Calculated properties

compound, space group, functional, remark, mixing energy relative to Ti3Ir2Ga3 and Ti3Fe2Ga3 in the P-62m structure [meV atom⁻¹]
Ga3IrFeTi3, "P-6, #174", AM05, doubtful: it includes the strain energy of another functional's geometry, -12.11